Simulation summary

We ran r2SCAN ΔSCF on r2SCAN+rVV10 geometries on a surface Ru atom (bonded to 9 Ru, and to Cl of the adsorbate; 1.2 Å below the adsorbate-free surface's top heavy atom; one of 2 alike) beside intact adsorbed HfCl4 on Ru(0001), with a quarter layer of O in hcp hollows (2×2) (coverage 0.99 per nm²) (remark: its lab check passed, but had no case like this) and found that its Ru 3d5/2 core-level binding energy relative to EF (calibrated against one experimental peak) is 279.68 eV, its Ru 3d5/2 binding energy shift relative to the substrate peak is -0.31 eV, its initial-state component of the Ru 3d5/2 binding energy shift with respect to the substrate line is -0.27 eV and its Ru 3d5/2 XPS shift due to final-state effects, measured from the substrate's own peak is -0.04 eV.